{"compound": "TiW2Ga3 intermetallic", "space_group": "Cmmm, no. 65", "method": "MS-PBEl", "enthalpy of formation [eV per atom]": -0.06}
{"compound": "TiNbMo3Al3 intermetallic", "space_group": "Pmm2, no. 25", "method": "DFT-LDA", "remark": "doubtful: it includes the strain energy of another functional's geometry", "enthalpy of formation [eV per atom]": -0.20}